DFT results

A boron–scandium defect pair (B_Mg–Sc_Mg) in MgO (charge -1, spin 1/2, about Cs symmetry, nucleus: Sc with 6 O at 2.05 to 2.41 Å and 1 B at 2.38 Å, part of the defect, 2.38 Å from the atom with the most spin) was studied in HSE06 (remark: transition-metal guests' couplings missed their lab check), where its weakest principal component of the scandium-45 hyperfine interaction equals 8.87 MHz, its middle-magnitude principal ⁴⁵Sc HFCC equals -11.5 MHz, its ⁴⁵Sc A-tensor principal component of largest magnitude equals -23.9 MHz and its ⁴⁵Sc contact hyperfine coupling due to core spin polarization equals -22.6 MHz. Within HSE06, a scandium–nitrogen defect pair (Sc_Ga–Nᵢ) in GaN (charge +1, spin 1, about Cs symmetry, nucleus: Sc with 6 N at 2.03 to 2.64 Å, part of the defect, 2.12 Å from the atom with the most spin) (remark: transition-metal guests' couplings missed their lab check) is found to have a weakest principal component of the scandium-45 hyperfine interaction of 16.2 MHz, a middle-magnitude principal ⁴⁵Sc HFCC of 17.5 MHz, a ⁴⁵Sc A-tensor principal component of largest magnitude of 26.2 MHz and a ⁴⁵Sc contact hyperfine coupling due to core spin polarization of -3.37 MHz.